{"formula": "TiNbCrMn", "sg": "F-43m", "xc": "r2SCAN", "states at the Fermi level [per eV per atom]": 0.94}
{"formula": "Bi12O16(AsO4)", "sg": "No. 197", "xc": "r2SCAN", "states at the Fermi level [per eV per atom]": 0.17}